{"compound": "Cu₂In", "space_group": "Cmcm, no. 63", "system": "P = 8 GPa", "method": "WC", "N(E) within ~0.2 eV of EF [states/eV per atom]": 0.266}
{"compound": "V3Zn6Al2Ga", "space_group": "C2/m", "system": "-2.25% biaxial strain in the (001) plane", "method": "PET-OMat-S (machine-learned potential)", "strain energy per atom [meV/atom]": 12.44, "mean in-plane stress σ∥ (positive = tensile) [GPa]": -6.552}
{"compound": "MgTlF₃", "space_group": "Pm3̄m, no. 221", "system": "P = 4 GPa", "method": "DFT (PBEsol)", "remark": "without LO-TO splitting", "top zone-centre optical mode [1/cm]": 442}
{"compound": "MgCu2-type NdPt₂", "method": "MS-B86bl", "computed band-gap energy [eV]": 0.00}